With ωB97M-V/SMD//B3LYP-D4, we obtain for the aqueous oxidation of the Ge-Si bond of Ge(SiH3)2(OH)-SiH3 (a cluster model of SiGe) by H2O2 (3 further explicit waters, etchant at 1 mol/L, multistep oxidation) (remark: this method missed its lab check; no saddle was found, so a constrained structure stands in for it) an electronic energy of TS3 (Ge-Si bond cleavage) relative to the separated reactants of -5.6 kJ/mol. Calculations on the aqueous cleavage of the Si-P bond of SiH2(OH)-PH2 (a cluster model of phosphorus-doped silicon) by HF with H3O⁺ (3 more waters included explicitly, 1 mol dm⁻³ etchant with its components already associated, proceeds associatively) with ωB97M-V/SMD//B3LYP-D4 (remark: this method missed its lab check; no saddle was found, so a constrained structure stands in for it) yield an E_el(TS3, Si–O forming) − E_el(separated reactants) of -47.0 kJ/mol.